formula  symmetry  theory  atomic volume [Å³ per atom]
Ag2ZnAl2S5  Cm  DFT (PBEsol)  20